α-cristobalite SiO₂(101) slab bearing 4.9 single silanols (≡Si-OH) per square nanometer of surface, band of the bend of OH bonded to Si (mixed with the skeletal bend at CH bonded to two C and Hf; the lower in wavenumber of 2 such; one mode per cell) at the reacting site after the step O-H* + Hf(MeCp)2Me(OMe) → O-Hf(MeCp)2(OMe)* + CH4, simulation cell of 1.6 nm²; r²SCAN+rVV10 (remark: the product may have lower forms); share of the assigned vibration in the band 34 %